At the r2SCAN+D3(BJ)-ATM+SOC level, YAgTe2 (P212121) shows a mean atomic volume of 29.5 Å³/atom.
At the PBEsol level, K3AuO2 (Ibam) shows a formation energy of -1.01 eV per atom.